Calculated properties

According to r²SCAN, the (111) surface of AcRhSi3 [Cmmm, orthorhombic] has a γ_surf of 0.94 J/m2.
At the r²SCAN level, the (102) surface of BaSr3Ga2Nb2O12 [P42/mcm, tetragonal] shows a γ_surf of 1.34 J/m2.
At the r²SCAN+rVV10 level, the (001) surface of BaGa4Se7 [Pc] (remark: may be polar) shows a γ_surf of 0.53 J/m2.
At the r²SCAN level, the (112) surface of CsNbN2 [I-42d, tetragonal] (remark: may be polar) shows a γ_surf of 1.36 J/m2.